DFT results

* KLiPbO3 (space group P21/m): r2SCAN shifted to the HSE06 gap lowest photon energy with direct absorption coefficient α_dir ≥ 1 μm⁻¹ 2.86 eV, calculated absorption onset relative to the band gap 0.18 eV, lowest photon energy with direct absorption coefficient α_dir ≥ 10 μm⁻¹ 3.68 eV, 589 nm absorption coefficient due to k-conserving transitions 0.00 per μm, ideal PCE at 0.5 μm absorber thickness (direct transitions only) 5.5 %